In3AuNi2 (#65)
functional: PET-OMat-S (machine-learned potential)
Voigt–Reuss–Hill shear modulus: 35.84 GPa
E_Hill: 95.55 GPa
νH: 0.333
longitudinal sound velocity vl (polycrystalline): 3.890 km s⁻¹
polycrystalline transverse sound velocity: 1.947 km s⁻¹
Debye temperature from elastic constants: 242.5 K

Co4Mn2SiSb (#166)
functional: PET-OMat-S (machine-learned potential)
Voigt–Reuss–Hill shear modulus: 78.12 GPa
E_Hill: 204.5 GPa
elastic tensor component C11: 311.1 GPa
elastic tensor component C12: 121.5 GPa
elastic tensor component C13: 103.6 GPa
elastic tensor component C33: 322.2 GPa

ZrNb3Mo2N6 (P3m1)
functional: PET-OMAD-S (machine-learned potential)
Voigt–Reuss–Hill shear modulus: 185.5 GPa
E_Hill: 462.1 GPa
elastic tensor component C11: 481.9 GPa
elastic tensor component C12: 185.0 GPa
elastic tensor component C13: 185.5 GPa
elastic tensor component C33: 682.2 GPa

ordered Sc0.8In0.2N (#71)
functional: PET-OMat-S+D3(BJ) (machine-learned potential)
Voigt–Reuss–Hill shear modulus: 138.3 GPa
E_Hill: 337.1 GPa

galena (PbS) (#225)
functional: r2SCAN
Voigt–Reuss–Hill shear modulus: 33.51 GPa
E_Hill: 84.93 GPa
elastic tensor component C11: 146.6 GPa
elastic tensor component C12: 17.83 GPa
elastic tensor component C44: 20.95 GPa
measured: shear modulus 33 GPa (cubic, polycrystal, 293 K), Young's modulus 70.2 GPa (300 K, from measured sound speeds, ultrasonic pulse-echo), C11 127 GPa (galena, single crystal, 298 K), C12 29.8 GPa (300 K), C44 25 GPa (single crystal)

InGaSe2 (P-3m1)
functional: PET-OMAD-S+D3(BJ) (machine-learned potential)
Voigt–Reuss–Hill shear modulus: 18.15 GPa
E_Hill: 46.53 GPa
elastic tensor component C11: 76.81 GPa
elastic tensor component C12: 28.28 GPa
elastic tensor component C13: 16.09 GPa
elastic tensor component C33: 53.91 GPa

wurtzite BP (P63mc)
functional: PBEsol
Voigt–Reuss–Hill shear modulus: 163.7 GPa
E_Hill: 371.7 GPa
elastic tensor component C11: 412.7 GPa
elastic tensor component C12: 63.41 GPa
elastic tensor component C13: 28.17 GPa
measured: BP (F-43m): shear modulus 136 GPa, Young's modulus 324 GPa

Na2Se (#194), fixed Na2S cell
functional: SevenNet-0 (machine-learned potential)
Voigt–Reuss–Hill shear modulus: 11.67 GPa
E_Hill: 32.11 GPa
elastic tensor component C11: 80.21 GPa
elastic tensor component C12: 68.96 GPa
elastic tensor component C13: 23.60 GPa
elastic tensor component C33: 42.66 GPa

Cr3P (I-42m)
functional: PET-OMat-S (machine-learned potential)
Voigt–Reuss–Hill shear modulus: 98.11 GPa
E_Hill: 256.5 GPa
elastic tensor component C11: 319.7 GPa
elastic tensor component C12: 204.7 GPa
elastic tensor component C13: 144.7 GPa
elastic tensor component C33: 368.6 GPa

Pd3Co7 (#156)
functional: MEAM (force field)
Voigt–Reuss–Hill shear modulus: 94.57 GPa
E_Hill: 249.9 GPa
elastic tensor component C11: 332.3 GPa
elastic tensor component C12: 167.7 GPa
elastic tensor component C13: 173.2 GPa
elastic tensor component C33: 420.9 GPa

AlSc2N3 (#164)
functional: PET-OMat-S (machine-learned potential)
Voigt–Reuss–Hill shear modulus: 136.5 GPa
E_Hill: 336.1 GPa
elastic tensor component C11: 407.8 GPa
elastic tensor component C12: 119.6 GPa
elastic tensor component C13: 92.85 GPa
elastic tensor component C33: 449.4 GPa

In2B2SbAs2P (#25)
functional: PET-OMat-S (machine-learned potential)
Voigt–Reuss–Hill shear modulus: 33.22 GPa
E_Hill: 86.38 GPa

Nb5SiC6 (P31m)
functional: MACE-MPA-0 (machine-learned potential)
Voigt–Reuss–Hill shear modulus: 65.55 GPa
E_Hill: 179.4 GPa
elastic tensor component C11: 307.7 GPa
elastic tensor component C12: 232.3 GPa
elastic tensor component C13: 137.7 GPa
elastic tensor component C33: 420.7 GPa

NiCo2RuSi8 (#65)
functional: GFN1-xTB (tight binding)
remark: doubtful: it relaxed to a cell whose proportions differ from the given one's by over 8%
Voigt–Reuss–Hill shear modulus: 29.50 GPa
E_Hill: 82.34 GPa
νH: 0.395
longitudinal sound velocity vl (polycrystalline): 6.014 km s⁻¹
polycrystalline transverse sound velocity: 2.501 km s⁻¹
Debye temperature from elastic constants: 343.6 K

Zn4S2SeTe (P1), P1 order with 58% unlike pairs
functional: Stillinger-Weber (force field)
Voigt–Reuss–Hill shear modulus: 35.18 GPa
E_Hill: 92.77 GPa
Γ-point frequency of the computational cell's topmost phonon branch: 434.8 cm-1
energy relative to the ordered Cm structure: 5.291 meV atom⁻¹

ordered Cd0.5Zn0.5Te (#115)
functional: PET-OMat-S (machine-learned potential)
Voigt–Reuss–Hill shear modulus: 17.00 GPa
E_Hill: 44.41 GPa
elastic tensor component C11: 64.01 GPa
elastic tensor component C12: 18.27 GPa
elastic tensor component C13: 31.54 GPa
elastic tensor component C33: 53.41 GPa

MoW2Si6 (#21)
functional: r2SCAN
remark: doubtful
Voigt–Reuss–Hill shear modulus: 165.7 GPa
E_Hill: 401.7 GPa
νH: 0.212
longitudinal sound velocity vl (polycrystalline): 7.196 km s⁻¹
polycrystalline transverse sound velocity: 4.352 km s⁻¹
Debye temperature from elastic constants: 604.1 K

B3AsSb2 (#156)
functional: PET-OMAD-S (machine-learned potential)
Voigt–Reuss–Hill shear modulus: 79.59 GPa
E_Hill: 193.4 GPa
elastic tensor component C11: 222.0 GPa
elastic tensor component C12: 71.30 GPa
elastic tensor component C13: 40.73 GPa
elastic tensor component C33: 269.9 GPa

GaGeN2 (#194)
functional: PET-OMat-S (machine-learned potential)
Voigt–Reuss–Hill shear modulus: 67.61 GPa
E_Hill: 173.1 GPa
elastic tensor component C11: 180.9 GPa
elastic tensor component C12: 70.72 GPa
elastic tensor component C13: 69.44 GPa
elastic tensor component C33: 503.1 GPa

K2Na2PBr (P4mm)
functional: PBE
Voigt–Reuss–Hill shear modulus: 7.38 GPa
E_Hill: 19.02 GPa
elastic tensor component C11: 33.85 GPa
elastic tensor component C12: 0.88 GPa
elastic tensor component C13: 11.38 GPa

HgBaAsF (#129)
functional: PBEsol
Voigt–Reuss–Hill shear modulus: 18.22 GPa
E_Hill: 48.78 GPa
elastic tensor component C11: 101.3 GPa
elastic tensor component C12: 31.75 GPa
elastic tensor component C13: 36.51 GPa
elastic tensor component C33: 56.56 GPa

Ca2H2ClBr (#99)
functional: PBE+D3(BJ)
Voigt–Reuss–Hill shear modulus: 24.51 GPa
E_Hill: 60.26 GPa
elastic tensor component C11: 94.90 GPa
elastic tensor component C12: 21.75 GPa
elastic tensor component C13: 28.66 GPa

TlKCl2 (#164)
functional: PBEsol
Voigt–Reuss–Hill shear modulus: 8.10 GPa
E_Hill: 21.47 GPa
elastic tensor component C11: 26.05 GPa
elastic tensor component C12: 16.20 GPa
elastic tensor component C13: 15.97 GPa

half-Heusler HfPdSn (F-43m)
functional: PBEsol
Voigt–Reuss–Hill shear modulus: 64.06 GPa
E_Hill: 166.5 GPa
elastic tensor component C11: 208.1 GPa
elastic tensor component C12: 103.6 GPa
elastic tensor component C44: 73.42 GPa